First-principles data

formula  space group  system  theory  remark  result
the gas-phase dissociation Sn(nBu)Cl2 → SnCl2 + nBu  -  -  r2SCAN-D4//ωB97X-D3(BJ)  not checked against measurements  bond dissociation energy (BDE) at 0 K 0.83 eV
Ru_n cluster (n = 2) on Si(100)-(2×1) precovered with one OH + H pair per dimer, all OH on a single side of the dimer row  -  lowest-energy isomer located, incl. any surface reaction  rev-vdW-DF2  the same calculation in r2SCAN+rVV10 missed its lab check; an atom lies within the surface; it reacts with the surface, and a lower structure may well be missing  binding energy per atom relative to isolated adatoms (positive = bound) 0.23 eV; formation energy per atom with respect to bulk metal 1.49 eV; mean adsorption energy per atom relative to free atoms (positive = exothermic) 5.67 eV
zinc blende Al0.83Sc0.17N with Ga on 16.7% of the cation sites  -  stress-free, one quasi-random Al32Sc8Ga8N48 cell  r2SCAN  the same calculation in HSE06 missed its lab check  calculated bandgap energy (counting any defect levels) 3.62 eV
gaseous RuCpCl(CO)  -  name: carbonylchloro(cyclopentadienyl)ruthenium  B2GP-PLYP-D3(BJ)//ωB97X-D3(BJ)  not checked against measurements  vertical ionization potential 8.26 eV; adiabatic ionization energy 7.99 eV; vertical first electron affinity 1.40 eV; adiabatic electron affinity 1.77 eV; first VDE of the corresponding monoanion 2.04 eV
amorphous SiO2 with 4.1 OH per nm²  -  band of the Si-O stretch of OH bonded to Si (mixed with the motion of the slab's own bonds; 3 modes per cell) at the reacting site before the step O-H* + SiH3(NiPr2) → O-SiH3* + HNiPr2, 1.5 nm² cell  r2SCAN+rVV10  one small patch, and a learned potential made the glass  avg. bond length (stretching bonds) 1.619 angstrom; bond-projected interatomic force constant in Cartesian coordinates 28.4 eV/Å²; contrib. of named motion to band 67 %
zinc-blende GaAs  F-43m  O on As's site next to Si on As's site, charge 0, atom: Si with 4 Ga at 2.34 to 2.40 Å, part of the defect  PBEsol ΔSCF on r2SCAN geometries  such values missed their lab check; one k-point can split like atoms by about 0.3 eV; the frozen core may make Si's shifts 10 to 20% too large; less sure, as charge may have moved towards the hole  Si 2p core-level shift with respect to Si_Ga in the +1 charge state -2.33 eV
the reaction CCF3* → CCF2* + F* on Ir(111)  -  -  harmonic transition-state theory on optB88-vdW//rev-vdW-DF2  the same calculation in rev-vdW-DF2 missed its lab check on barriers  log₁₀ of the forward rate constant kf (s⁻¹) at 200 °C 1.2; log₁₀ of the forward rate constant kf (s⁻¹) at 300 °C 3.2; log₁₀ of the forward rate constant kf (s⁻¹) at 400 °C 4.7; lg(k_rev/s⁻¹) at 300 °C, site-normalised, unit coverages 7.0
clean Mo(110) surface  -  reaction HfCl4 → HfCl4* (between the inhibitors) at a full inhibitor layer of trimethoxy(propyl)silane (bound by Si(nPr)(OMe)3 → SiC5H13O2* + CH2O* + ½ H2; 2.0 per nm²), lateral cell area: 1.54 nm²  optB88-vdW//r2SCAN+rVV10  not checked against measurements; the inhibitors move aside, over an unknown barrier; the top may be a constrained point on the way into the layer  energy of the transition state with respect to the separated reactants -0.02 eV; Ea from the adsorbed state 0.60 eV
interstitial F in amorphous InGaZnO4 (cooling rate of 270 × 10¹² K/s)  -  fluoride site in the -1 state, F–cation distances 2.21 Å (Zn), 2.21 Å (In), 2.28 Å (In), EF at the CB edge, vs. ½F2  HSE06  a learned potential made the glass; not checked against measurements; one site in one model  formation energy at charge -1 -3.20 eV
porous OSG (SiCOH) with CH3/Si = 2/3 (Si27C18O45H54 cell)  -  one NH3 molecule, at the minimum-energy site of one simulation cell, centre 2.77 Å from the closest atom of the guest-free glass, closest contact H···O = 2.31 Å  r2SCAN on r2SCAN+rVV10 geometries  not checked against measurements; the glass is a bond-switching model  solution energy E_sol (gas-phase reference, negative = bound) -0.29 eV
InAs (F-43m) with Se on 3.12% of the As sites (5.6×10²⁰ cm⁻³)  -  periodic array of neutral dopants, at the undoped r2SCAN+rVV10 lattice, no spin-orbit coupling  LAK on r2SCAN geometries  not checked against measurements  number of delocalised electrons contributed per dopant 1
As2Se3  C2/m  O on Se's site, on the 4i site with 3 As neighbours at a mean 2.64 Å  DD-RSH-CAM  a lower state may be missing; a charge may not be stable; this method missed its lab check  highest stable charge state 0.00 e; lowest value of q among the stable charge states -2 e
gaseous TeHEt  -  name: ethylhydridotellurium  binary-encounter-Bethe (BEB) theory on Hartree-Fock orbitals with an ωB97M-V threshold  not checked against measurements  electron-impact ionization rate constant (Maxwellian EEDF, Te = 2 eV) 7.5e-16 m³/s; electron-impact ionization rate constant (Maxwellian EEDF, Te = 3 eV) 4.4e-15 m³/s; electron-impact ionization rate constant (Maxwellian EEDF, Te = 5 eV) 2.2e-14 m³/s; electron-impact ionization rate constant (Maxwellian EEDF, Te = 10 eV) 9.5e-14 m³/s
gas-phase elimination of an atomic fluorine anion from IrF2(OH)⁻ to leave IrF(OH)  -  -  ωB97M-V//ωB97X-D3(BJ)  not checked against measurements  E_diss at 0 K 2.68 eV
gas-phase reaction SCl → S + Cl  -  -  a collision-limit estimate on PBE0-D3(BJ)  not checked against measurements  upper-bound log10 k(p→∞) at 200 °C, with k in s⁻¹ -17.5; upper-bound log10 k(p→∞) at 300 °C, with k in s⁻¹ -11.8; upper-bound log10 k(p→∞) at 400 °C, with k in s⁻¹ -7.8
Ga-substituted m-phase Hf0.5Zr0.5O2 (P21/c) with a Ga cation fraction of 6.25% and a compensating O-vacancy fraction of 1.56%  -  epitaxial constraint: polar phase (001), biaxial strain +1%, orientation of lowest energy for this phase, 1 SQS, Hf15Zr15Ga2O63  r2SCAN  not checked against measurements  shortest cell edge in the pseudocubic setting 5.089 angstrom; intermediate pseudocubic lattice parameter 5.174 angstrom; longest pseudocubic axis 5.316 angstrom
the fcc Ir(111) / MnP-type NiSi(010) junction  -  listed from the bottom up, matched at 13:3 surface cells, strained by up to 2.6%, each crystal's close-packed rows turned from the last one's by 3°  PBEsol + Landauer transport  the same calculation in r2SCAN missed its lab check on sharp joins of pure metals; an idealized interface  specific resistance 1.28 fΩ m²; electron reflection coefficient R (mean), bottom Ir side incidence 78.3 %; R̄ (incident from the upper NiSi) 27.0 %; Landauer–Büttiker conductance per unit area 0.4105 ×10¹⁵ S/m²
missing oxygen atom in amorphous In-Ga-Zn oxide with In, Ga and Zn in the atomic ratio 3:1:2  -  2 In, 1 Ga and 1 Zn in the first coordination shell of the O site, averaged over 3 sites  HSE06  a learned potential made the glass; probably too shallow; leaves out levels buried in the valence band; some of its traps are shallow in r2SCAN, and may ionise in a larger cell  occupied defect-state KS energy minus CBM energy, charge 0 -1.15 eV
a-SiBCN (8 at.% H, Si28B24N54C8H10 supercell)  -  reaction Si-N + H2 → Si-H + H-N of one molecule with one Si-N bond, at one 1.86 Å bond picked for a low transition state, with the attacked Si bonded to 3 N and 1 C, and the leaving N to 3 Si at angles of 107° and 119° to the bond, at the transition state  r2SCAN+rVV10  the glass is a bond-switching model  imaginary-mode wavenumber with the rest of the host held rigid 1357 cm-1; internuclear distance r between the attacked silicon and the leaving nitrogen 2.00 angstrom; Si(attacked)–H(attacking, from the molecule) distance 1.81 angstrom; distance of the transferred hydrogen from the incoming molecule's attacking hydrogen 1.03 angstrom; r(leaving N···transferred H) 1.33 angstrom
Cu in place of one Si atom 1.9 Å below the Si-terminated PtSi(011) surface  -  axes b < a < c  rev-vdW-DF2  this method missed its lab check on pure metals  Cu_Si defect formation energy with chemical potentials from solid Cu and solid Si 0.96 eV; impurity segregation energy, E(this site) − E(same site type 5.1 Å deep) 0.41 eV
gas-phase dissociative electron attachment e⁻ + HfCl3(OEt) → HfCl3 + OEt⁻  -  -  ωB97M-V//ωB97X-D3(BJ)  not checked against measurements  thermodynamic threshold (T = 0 K) 3.79 eV
clean Pt(111) surface  -  tricarbonyl(trimethylenemethane)ruthenium adsorbed on a full inhibitor layer of aniline (bound by aniline → aniline*; 1.8 per nm²), lateral cell area: 1.67 nm²  transition-state theory on optB88-vdW//r2SCAN+rVV10  not checked against measurements; it binds more strongly between the inhibitors; rates may be too high at low temperature; with estimated vibrations  molecular desorption activation energy from the local Arrhenius slope at 250 °C 0.67 eV; 150 °C rate constant for desorption as the intact molecule, as log10(k/s⁻¹) 9.5; 250 °C rate constant for desorption as the intact molecule, as log10(k/s⁻¹) 11.1; 350 °C rate constant for desorption as the intact molecule, as log10(k/s⁻¹) 12.1
reaction Mo((CH3)3CN)2(N(CH3)2)2* → Mo((CH3)3CN)2(N(CH3)2)* + N(CH3)2* on Si-terminated tetragonal MoSi2(112) precovered with 15.7 Si per nm²  -  simulation cell of 1.65 nm² in the surface plane  harmonic transition-state theory on r2SCAN+rVV10//rev-vdW-DF2  the same calculation in rev-vdW-DF2 missed its lab check on clean surfaces' barriers; the surface itself rearranges; the layer rearranges into a lower form than its reference; the search may have missed a lower arrangement of the layer; the layer is metastable; may be too fast, as any rise to the separated fragments isn't counted  log₁₀ of the forward rate constant kf (s⁻¹) at 200 °C 7.4; log₁₀ of the forward rate constant kf (s⁻¹) at 300 °C 8.3; log₁₀ of the forward rate constant kf (s⁻¹) at 400 °C 8.9; log10 of the reactive sticking coefficient at 300 °C 0.0
isolated neutral Al–Hg atom pair  -  lowest-energy spin-unrestricted solution found  scalar-relativistic Hartree-Fock  unlike r2SCAN's  Nα − Nβ at R = 1.3 Å 3; Nα − Nβ at R = 1.4 Å 3; Nα − Nβ at R = 1.5 Å 3
WSi2  I4/mmm  C11b-type structure, compressive loading in the [100] direction, uniaxial stress state  r2SCAN  -  stiffness of the softest long-wavelength acoustic mode at 8% compressive strain 144.3 GPa; stiffness of the softest long-wavelength acoustic mode at 10% compressive strain 126.8 GPa
gaseous GaH3(NH3)  -  name: amminetrihydridogallium  r2SCAN-D4//ωB97X-D3(BJ)  not checked against measurements; the ion is at best metastable; a dipole-bound anion wouldn't show in this basis  adiabatic electron affinity EA_ad (anion fragments into a weakly bound complex) -0.22 eV
extra gallium atom in amorphous SiOₓ where x = 1.5  -  averaged over cells with only the lowest-energy site of each counted  PBEsol on r2SCAN geometries  not checked against measurements; the glass is a bond-switching model; charge or spin leaves the guest in some cells; a charge between them is left out, as it didn't stay on the guest; inside a band  E(+3/+1) - E_VBM -1.09 eV
gas-phase ligand exchange Ti(N(CH3)2)4 + Al(CH3)3 → Ti(N(CH3)2)3(CH3) + Al(N(CH3)2)(CH3)2  -  -  ωB97X-D3(BJ)  -  length of the newly formed Ti–C bond in the first product 2.11 angstrom; Mayer bond index for the Ti-C bond formed in the first product 1.11; Hirshfeld partial charge on the Ti atom of the first product 0.49 e; r(Al–N) for the bond formed in the second product 1.78 angstrom; BO_Mayer(Al–N) of the new bond in product 2 1.14; charge on the aluminum centre in the second product by Hirshfeld partitioning 0.57 e
(0001) surface of ruthenium with every fcc hollow occupied by one hydrogen atom  -  C atom (in C7H20NSi, which has no bond to the surface; bonded to 2 H, C and N; one of 2 alike) of reacted SiMe3(NEt2) (turned into C7H20NSi (with H from the slab, with no bond to the surface)), adsorbed at an areal density of 0.99/nm²  r2SCAN+rVV10  other products may be lower  carbon–hydrogen bond length 1.09 angstrom; C–C bond length 1.51 angstrom; carbon–nitrogen bond length 1.51 angstrom; z − z(top heavy atom of the adsorbate-free surface) 3.4 angstrom
Si(100)-(2×1), with one H on each dimer atom versus methylated amorphous SiO2 (a model of SiOCH), with 2.8 Si-CH3 and 1.4 OH per nm²  -  initial uptake of tricarbonyl(2,3-dimethylbutadiene)ruthenium with no inhibitor, precursor at 10 Pa  transition-state theory on HSE06-D3(BJ)//r2SCAN+rVV10 (no better than guessing on published processes)  r2SCAN+rVV10 missed its lab check on sticking probabilities; first steps on ideal surfaces, not a film's selectivity; one patch of a glass that a learned potential made; the limits are for a further step that takes 1 s or no time; the slab may have a lower form; this approach missed its lab check on selectivity; uptake on SiOCH may be too low  lower limit on log10 of the uptake rate on H-terminated Si normalized to that on SiOCH at 250 °C -2.2; lower limit on log10 of the uptake rate on H-terminated Si normalized to that on SiOCH at 350 °C -1.5; upper bound of log₁₀ of the uptake rate on hydrogen-terminated silicon relative to SiOCH at 250 °C 0.0; upper bound of log₁₀ of the uptake rate on hydrogen-terminated silicon relative to SiOCH at 350 °C 1.4
polar orthorhombic (Pca21) HfO2 with Sr on 6.25% of the cation sites and compensating vacancies on 3.12% of the O sites  -  (111) film at 0% biaxial strain, one quasi-random Hf30Sr2O62 cell, single domain, axis 1 the long one and 3 along the polarization as counted from fluorite  LDA  not checked against measurements  piezoelectric strain coefficient d33,f of a clamped thin film, normal to the film plane -2.52 pm/V
monoclinic ZrO2  P21/c  sulfur at the oxygen position (S(O)), energetically preferred configuration in each charge state  HSE06  not checked against measurements  E(+2/0) - E_VBM 2.17 eV; pressure derivative of the (+2/0) level position above the valence-band maximum -12 meV/GPa; pressure dependence of the (+2/0) level depth below EC, d(EC − ET)/dP 8 meV/GPa